Calculated properties

| crystal | space group | case | functional | remark | result |
|---|---|---|---|---|---|
| SrAg3Al2 | P6/mmm | - | PET-OMAD-S (machine-learned potential) | - | Voigt–Reuss–Hill shear modulus 32.74 GPa; VRH-averaged elastic modulus E 85.08 GPa; elastic stiffness coefficient c11 100.5 GPa; elastic stiffness coefficient c12 46.13 GPa; elastic stiffness coefficient c13 53.78 GPa; elastic stiffness coefficient c33 137.4 GPa |
| CaV2O5 | Pmmn | Nb substituting for V, 12.5% Nb | HSE06 | not the ground state | calculated energy gap between occupied and unoccupied states 0.101 eV; total magnetization of the cell 6.001 μ_B; largest atomic spin magnetic moment 0.998 μ_B |
| Hf4ON4 | I4/m, tetragonal | - | PBEsol | - | calculated energy gap 0.0 eV |
| Fe-Co-Pt-Ni compound Fe4CoPt2Ni | P4mm, tetragonal | - | PBEsol | - | calculated energy gap 0.0 eV |
| (010) GeSiCSn surface | Pmm2, orthorhombic | 9.4 Å thick film | r²SCAN+D3(BJ) | - | DOS within ~0.2 eV of E_F 0.308 states/eV per atom |
| Co-Ni compound Co2Ni | I4/mmm, tetragonal | - | PBEsol | - | net magnetic moment μ 1.3 μB per atom |
| Pd-Ni-Al compound Pd4NiAl5 | P4/mmm, tetragonal | - | BEEF-vdW | doubtful: it includes the strain energy of another functional's geometry | E_form -0.8 eV atom⁻¹ |
| YScTa2N4O2 | Cm, monoclinic | - | MACE-MPA-0 (machine-learned potential) | - | volume 12 Å3/atom |